{"formula": "amorphous In-Ga oxide (In:Ga = 2:1)", "case": "O atom (neighbours Ga at 1.82 Å (which has 5 O), In at 2.08 Å (5 O), In at 2.27 Å (5 O); 3.35 Å from the defect) at an O vacancy with one H 2.7 Å away (charge 0; as H on metal; the missing O was bonded to 2 In and 2 Ga; the metals nearest to the vacant site are In at 1.9 Å, Ga at 2.1 Å, In at 2.2 Å, Ga at 2.5 Å and Ga at 3.6 Å)", "xc": "LAK on r2SCAN geometries", "remark": "not checked against measurements; a learned potential made the glass; this form is never the stable one in HSE06", "isotropic ¹⁷O hyperfine coupling [MHz]": -32.0, "principal ¹⁷O hyperfine value (smallest in size) [MHz]": -25.0, "principal ¹⁷O hyperfine value (middle in size) [MHz]": -25.2, "principal ¹⁷O hyperfine value (largest in size) [MHz]": -45.7}
{"formula": "amorphous 1:2:1 indium-gallium-zinc oxide", "case": "O atom (neighbours Ga at 1.94 Å (which has 5 O), Zn at 2.02 Å (4 O), Ga at 2.03 Å (4 O), In at 2.31 Å (4 O); 1.83 Å from the defect) at an O vacancy with one H 3.8 Å away (charge 0; as H on metal; the missing O was bonded to 1 In and 2 Ga; the metals nearest to the vacant site are In at 1.5 Å, Ga at 1.8 Å, Zn at 2.3 Å, Ga at 2.8 Å and Zn at 3.7 Å)", "xc": "HSE06 on r2SCAN geometries", "remark": "not checked against measurements; a learned potential made the glass; this form is never the stable one in HSE06", "isotropic ¹⁷O hyperfine coupling [MHz]": -41.9, "principal ¹⁷O hyperfine value (smallest in size) [MHz]": -28.1, "principal ¹⁷O hyperfine value (middle in size) [MHz]": -28.3, "principal ¹⁷O hyperfine value (largest in size) [MHz]": -69.4}